Computed values

an isolated slab with 12 metal-atom layers built from bulk P21/c Hf$_{0.5}$Zr$_{0.5}$O$_{2}$ in the (001) orientation (layered order with Hf and Zr each on every other plane, no surface passivation) was studied in r2SCAN+rVV10 (remark: not checked against measurements), where its effective CN in cation plane 7, counted from the surface of higher vacuum energy equals 6.7, its effective CN in cation plane 8, counted from the surface of higher vacuum energy equals 6.7, its effective CN in cation plane 9, counted from the surface of higher vacuum energy equals 6.7, its effective CN in cation plane 10, counted from the surface of higher vacuum energy equals 6.6, its effective CN in cation plane 11, counted from the surface of higher vacuum energy equals 6.3 and its effective CN in cation plane 12, counted from the surface of higher vacuum energy equals 4.9.

the formation of [GeF$_{2}$(OH)$_{2}$(H$_{2}$O)$_{2}$] from [GeF(OH)$_{3}$(H$_{2}$O)] and HF in aqueous solution was studied in r2SCAN-D4/SMD//B3LYP-D4 with no outer waters (remark: not checked against measurements, and ωB97M-V/SMD's mean absolute error on binding constants is 8.1 log units), where its log K at 25 °C equals 1.8.

a single Ir adatom at a close-packed step of Ta(110) was studied in transition-state theory on RPBE with PBEsol's prefactor (remark: the same calculation in r2SCAN+rVV10 missed its lab check on barriers), where its hopping rate per path for step descent at 25 °C equals 1.1e-15 s⁻¹, its hopping rate per path for step descent at 100 °C equals 3e-10 s⁻¹, its hopping rate per path for step descent at 250 °C equals 0.00048 s⁻¹ and its hopping rate per path for step descent at 400 °C equals 1.3 s⁻¹.

Within r2SCAN+rVV10, 2D GeSe (monolayer, SnS prototype) (at -2% strain along the zigzag axis with the other axis held, in a form with no polar shift, on the polar form's lattice) (remark: not checked against measurements; the gap closes away from the polar form, so it's sensitive to the k-mesh) is found to have a total energy with respect to the polar structure of 560.25 meV per 4-atom cell.

Within transition-state theory on rev-vdW-DF2//r2SCAN+rVV10 (no better than guessing on published processes), the initial uptake of TiI4 with no inhibitor on (100)-oriented Si substrate (2×1, every dimer atom bonded to one H) relative to an amorphous SiO$_{2}$ substrate (4.1 OH/nm²) (p$_{precursor}$ = 10 Pa) (remark: this method missed its lab check on sticking probabilities; first steps on ideal surfaces, not a film's selectivity; one patch of a glass that a learned potential made; the limits are for a further step that takes 1 s or no time; the slab has a lower form; this approach missed its lab check on selectivity; uptake on SiO2 may be too low) is found to have a lower bound on log10 of the ratio of the uptake rate on H-terminated Si to that on SiO$_{2}$ at 250 °C of -13.9, a lower bound on log10 of the ratio of the uptake rate on H-terminated Si to that on SiO$_{2}$ at 400 °C of -10.6, a lower bound on log10 of the ratio of the uptake rate on H-terminated Si to that on SiO$_{2}$ at 550 °C of -8.5, an upper bound on log10 of the ratio of the uptake rate on H-terminated Si to that on SiO$_{2}$ at 250 °C of -8.1, an upper bound on log10 of the ratio of the uptake rate on H-terminated Si to that on SiO$_{2}$ at 400 °C of -6.1 and an upper bound on log10 of the ratio of the uptake rate on H-terminated Si to that on SiO$_{2}$ at 550 °C of -4.8.

A C atom (bonded to 3 H and N; one of 6 alike) of intact adsorbed HfCp(NMe2)3 on bare TiN(100) (coverage 0.86 per nm²) was studied in RPBE ΔSCF on r2SCAN+rVV10 geometries (remark: not checked against measurements; the hole is probably overscreened in this small cell), where its ΔBE(C 1s) vs. C bonded to 3 H and N in HfCp(NMe2)3(g) (adsorbate-free surface work function added) equals -1.97 eV.

the reaction FeH$_{2}$(CO)(g) + e⁻ → FeH$_{2}$⁺(g, rearranged) + CO(g) + 2e⁻ was studied in CCSD(T)//ωB97X-D3(BJ) (remark: not checked against measurements; a ground state's spin is unsure), where its reaction threshold energy from thermochemistry at 0 K equals 8.35 eV.

Within HSE06 ΔSCF, an O atom (bonded to 1 H at 0.97 Å, 2 Hf at 2.17 to 2.27 Å and 1 Zn at 2.22 Å; bonded to the added H; 1.2 Å into the amorphous HfO2 from the interface) at an O vacancy with added H (charge +1; 0.4 Å into the amorphous HfO2 from the interface) in a stack of amorphous HfO$_{2}$ film on amorphous In$_{3}$GaZn$_{2}$O$_{8}$ (remark: atoms' shifts narrowly missed their lab check; one small model of the interface; atoms move off their sites; the passivant doesn't stay bonded at the defect) is found to have an E$_{B}$(O 1s, with defect) − E$_{B}$(O 1s, same atom without defect) of 2.24 eV.

Within ωB97M(2)//PBE0-D3(BJ), the gas-phase reaction Se(SH)2 → Se(SH) + SH (remark: not checked against measurements) is found to have a bond dissociation enthalpy (BDE) at 298 K of 216.5 kJ/mol.

Within DFT-HSE06, a W$_{\mathrm{Al}}$ center in α-Al$_{2}$O$_{3}$ [R$\bar{3}$c] (lowest-energy configuration for each charge state) (remark: the supercell may bias an open shell's anisotropy; not checked against measurements) is found to have a Fermi level above E$_{V}$ at which the stable charge state changes between +2 and +1, for a hydrostatic volume change of -1.5% of 3.149 eV, a Fermi level above E$_{V}$ at which the stable charge state changes between +2 and +1, for a hydrostatic volume change of +1.5% of 3.178 eV, a thermodynamic transition level ε(+2/+1) relative to the valence band maximum under -2% biaxial strain in the (001) plane of 3.080 eV, a thermodynamic transition level ε(+2/+1) relative to the valence band maximum under +2% biaxial strain in the (001) plane of 3.020 eV, a thermodynamic transition level (+2/+1) relative to the valence band maximum, uniaxial stress along [100] giving -1% strain, energetically preferred orientation of 3.169 eV and a thermodynamic transition level (+2/+1) relative to the valence band maximum, uniaxial stress along [100] giving +1% strain, energetically preferred orientation of 3.143 eV.

an unsupported 6-cation-layer HfO$_{2}$ (100) slab cleaved from the antipolar Pbca phase (3 adsorbed H$_{2}$O per face per 26 Å² surface unit cell, indices based on a 10.0 × 5.2 × 5.0 Å unit cell) was studied in HSE06 on r2SCAN+rVV10 geometries (remark: not checked against measurements; some molecules are loosely bound and turn easily; sensitive to the arrangement of H; the k-mesh can miss a band edge), where its ionisation energy I (mean of top and bottom faces) equals 8.71 eV, its mean electron affinity of the two faces equals 2.51 eV and its computed E$_{gap}$ (counting any surface states) equals 6.20 eV.

Within transition-state theory on optB88-vdW//r2SCAN+rVV10, the reaction C6H13S* + H2 → HexSH + H* at a full inhibitor layer of hexanethiol (bound by HexSH → C6H13S* + ½ H2; 5.7 per nm²) on Ru(0001) (clean surface) (1.57 nm² supercell, gas pressure 10 Pa) (remark: r2SCAN+rVV10 missed its lab check on layers' densities and losses; a higher saddle may lie on the way; a lower path may exist; the loss may only thin the layer) is found to have a common logarithm of the net per-site reaction rate in s⁻¹ at 150 °C, competition from other reactions ignored of -18.6, a common logarithm of the net per-site reaction rate in s⁻¹ at 250 °C, competition from other reactions ignored of -13.3, a common logarithm of the net per-site reaction rate in s⁻¹ at 350 °C, competition from other reactions ignored of -9.7 and a common logarithm of the net per-site reaction rate in s⁻¹ at 450 °C, competition from other reactions ignored of -7.2.

the bond scission of adsorbed Mo(OH) that gives MoO* and H* on molybdenum (110) was studied in RPBE//rev-vdW-DF2 (remark: this method puts whole depositions too far uphill), where its surface reaction energy ΔE, each adsorbate in its own cell equals -0.83 eV.

The reaction [C2H3O2]* + MoCl5 → Cl* + [C2H3O2]MoCl4* at a full inhibitor layer of acetic acid (bound by AcOH → C2H3O2* + ½ H2; 7.2 per nm²) on Pt(111) (clean surface) (1.67 nm² supercell, gas pressure 10 Pa) was studied in transition-state theory on rev-vdW-DF2//r2SCAN+rVV10 (remark: not checked against measurements; a product has no bond to the surface, and might desorb; an unconfirmed saddle; each molecule is taken to wait as the bound ion; the adsorbed precursor is ionized, so this holds only at about one per cell; with estimated vibrations), where its common logarithm of the net per-site reaction rate in s⁻¹ at 250 °C, competition from other reactions ignored equals -17.7, its common logarithm of the net per-site reaction rate in s⁻¹ at 400 °C, competition from other reactions ignored equals -14.0 and its common logarithm of the net per-site reaction rate in s⁻¹ at 550 °C, competition from other reactions ignored equals -11.6.

Within TASK on r2SCAN geometries, InAs (F-43m) with S replacing 3.12% of the As atoms (5.6×10²⁰ cm⁻³) (without spin-orbit coupling, r2SCAN+rVV10 cell size and shape kept as before doping, periodically spaced neutral dopants) (remark: not checked against measurements; the sampled k-points may miss some valleys) is found to have an E$_{F}$ relative to the CB edge (undoped host, equal number of excess electrons, jellium countercharge) of 1.258 eV.

Within optB88-vdW//rev-vdW-DF2, the step in which adsorbed Al(CH$_{3}$)$_{2}$ClF and adsorbed RhF$_{5}$ react to give adsorbed Rh(CH$_{3}$)F$_{5}$ and adsorbed Al(CH$_{3}$)ClF on Al/Rh-terminated RhAl(110) (remark: this method puts whole depositions too far uphill) is found to have a surface reaction energy ΔE, each adsorbate in its own cell of 0.97 eV.

Within B2GP-PLYP-D3(BJ)//ωB97X-D3(BJ), the gas-phase dissociative electron attachment e⁻ + TiCl3(NMe2) → TiCl2(NMe2) + Cl⁻ (remark: not checked against measurements) is found to have a reaction threshold energy from thermochemistry at 0 K of 0.81 eV.

Within r2SCAN ΔSCF on r2SCAN+rVV10 geometries, an F atom (bonded to Si of the surface) of reacted SiF4 (split into F3Si (on Co) and F (on Si)) on adsorbate-free CoSi$_{2}$(111) cut to expose an intact Si-Co-Si sandwich layer (adsorbed at a surface density of 0.91 × 10¹⁴ per cm²) (remark: not checked against measurements; other products may be lower) is found to have a chemical shift of the fluorine 1s binding energy relative to fluorine bonded to silicon in SiF$_{4}$ vapour, corrected by adding the work function of the adsorbate-free surface of -4.88 eV, an initial-state contribution to the F 1s core-level shift relative to F bonded to Si in gas-phase SiF$_{4}$, with the work function of the adsorbate-free surface added of -1.05 eV and a final-state component ΔE$_{final}$ of the F 1s shift from F bonded to Si in SiF$_{4}$ gas, after addition of the work function of the surface without adsorbate of -3.83 eV.

A La$_{\mathrm{Ge}}$ center in zinc blende Ge$_{0.5}$Si$_{0.5}$ [F$\bar{4}$3m] was studied in DFT-HSE06 (remark: not converged with the cell's size; a charge may not be stable; not checked against measurements), where its zero-phonon energy for electron capture at a centre of charge 0 equals 0.67 eV, its d$_{FC}$ (electron capture, initial charge state 0) equals 0.20 eV, its ⟨ħω⟩ (e⁻ capture, initial q = 0) equals 23 meV, its lower limit on the Huang–Rhys factor for electron capture by a center of charge 0 equals 8.7, its classical electron capture barrier ΔE$_{b}$ (initial charge 0) equals 0.27 eV and its luminescence band maximum for radiative capture of an electron by the defect with charge 0 equals 0.47 eV.

An O atom (bonded to 2 In and 1 Ga; to 1 In, 1 Ga and 1 Zn without the defect; 3.23 Å from the defect) at an O vacancy holding one H (charge +1; as H on metal; the missing O was bonded to 2 In and 2 Zn; nearest metals In at 2.2 Å, Zn at 2.3 Å, Zn at 3.2 Å, In at 3.3 Å and Ga at 3.5 Å) in low-density amorphous InGaZnO$_{4}$ (5.24 g/cm³) was studied in DFT-r2SCAN (remark: such values missed their lab check; a learned potential made the glass; includes a lasting rearrangement of the glass), where its ¹⁷O C_Q equals 4.43 MHz and its η$_{Q}$ equals 0.61.

an excess Cu atom in non-crystalline Ta$_{36}$Si$_{14}$N$_{50}$ (geometry-optimized from the largest cavities, site average) was studied in PBEsol on r2SCAN geometries (remark: the same calculation in r2SCAN missed its lab check; a learned potential made the glass; other atoms move most in some hops; some hops end in hardly any well; the glass settled further at some sites; single hops understate the barrier to diffusion), where its smallest single-jump activation barrier equals 0.95 eV and its saddle-point energy of the lowest-barrier hop relative to bulk Cu equals 1.45 eV.

Within DFT (LDA), perovskite SrTiO3 with 1 Ti vacancy and 2 O vacancies in 8 formula units (lowest arrangement found, stress-free, space group P1, pseudocubic axes a ≤ b ≤ c, single domain at 0 K and fixed strain) (remark: the same calculation in r2SCAN+rVV10 missed its lab check; the cell is polar, so this may be a frozen ferroelectric's response; omits the quantum motion that keeps real SrTiO3 non-polar) is found to have a min. principal dielectric constant (static) of 69.6, a principal static dielectric constant ε$_{2}$ (ε$_{1}$ ≤ ε$_{2}$ ≤ ε$_{3}$) of 100 and a largest principal component of the total (electronic + ionic) static dielectric tensor of 117.

A P$_{\mathrm{i}}$ center in cubic BAs was studied in r2SCAN with HSE06 band edges (remark: a lower state may be missing), where its most positive thermodynamically stable charge state equals 1 e and its lowest value of q among the stable charge states equals -1 e.

the gas-phase dissociation AsH2(NMe2) → AsH(NMe2) + H was studied in B2GP-PLYP-D3(BJ)//ωB97X-D3(BJ) (remark: not checked against measurements), where its bond dissociation energy (BDE) at 0 K equals 2.76 eV.

Within harmonic transition-state theory on RPBE//rev-vdW-DF2, bond scission in adsorbed SiH$_{2}$SiH$_{2}$ to give 2 SiH$_{2}$* on the Co/Si-terminated surface of CoSi(100) (remark: the saddle has no imaginary mode on a rigid slab) is found to have a log10 of the forward rate constant in s⁻¹ at 200 °C of 6.7, a log10 of the forward rate constant in s⁻¹ at 300 °C of 7.8, a log10 of the forward rate constant in s⁻¹ at 400 °C of 8.7 and a log10 of the reverse reaction rate per site in s⁻¹ at unit coverages and 300 °C of 10.4.

Within ωB97M(2)//PBE0-D3(BJ), the gas-phase reaction Al(C2H5)Br2 → AlHBr2 + C2H4 (remark: the same calculation in ωB97M-V missed its lab check on main-group barriers) is found to have an activation enthalpy at 298 K (one step) of 156.7 kJ/mol.

Within transition-state theory on PBE0-D3(BJ), the gas-phase reaction P(OiPr)3 → P(OH)(OiPr)2 + propene (remark: not checked against measurements) is found to have a log10(k∞/s⁻¹) at 200 °C of -11.8, a log10(k∞/s⁻¹) at 300 °C of -7.3 and a log10(k∞/s⁻¹) at 400 °C of -4.1.

Within DD-PBE0 on HSE06 geometries, the H$_{\mathrm{i}}$–P$_{\mathrm{Si}}$ complex in 4H-SiC [P6$_{3}$mc] (4H polytype, charge +1, spin 1/2, on the hexagonal site of Si, about C3v symmetry, nucleus: Si with 4 C at 1.87 to 1.92 Å, 3.15 Å from the atom with the most spin, mean of 6 alike) (remark: this charge is never the stable one) is found to have a spin density integrated over the atom's Voronoi cell of 0.011 electrons.

the gas-phase ion-pair formation e⁻ + AlH3(py) → AlH3⁻ + pyridine⁺ + e⁻ (py: pyridine) was studied in r2SCAN-D4//ωB97X-D3(BJ) (remark: not checked against measurements), where its reaction threshold energy from thermochemistry at 0 K equals 9.58 eV.

a two-atom system of uncharged S and Ge in free space (lowest state found, referenced to the free atoms) was studied in scalar-relativistic PBE0 (remark: not checked against measurements), where its interaction energy ΔE$_{int}$ at 1.1 Å equals 50.12 eV, its interaction energy ΔE$_{int}$ at 1.2 Å equals 30.95 eV, its interaction energy ΔE$_{int}$ at 1.3 Å equals 17.70 eV, its interaction energy ΔE$_{int}$ at 1.4 Å equals 8.700 eV, its interaction energy ΔE$_{int}$ at 1.5 Å equals 2.741 eV and its interaction energy ΔE$_{int}$ at 1.6 Å equals -1.082 eV.

Within RPBE//rev-vdW-DF2, CH$_{3}$NCH(ads) → CH$_{3}$N(ads) + CH(ads) on mixed-terminated (Al/Ni) NiAl(110) (remark: not checked against measurements) is found to have a surface reaction energy ΔE, each adsorbate in its own cell of -0.15 eV.

Within r2SCAN+rVV10, the reaction Ge2H6(g) → Ge2H5* + H* (dissociative adsorption) at two neighbouring top atoms (bare Si and bare Si) on otherwise H-passivated Si(111) surface (1.15 nm² supercell) is found to have a Ge–Si distance for the bond formed in the reaction, in the product of 2.39 Å and a H–Si distance for the bond formed in the reaction, in the product of 1.50 Å.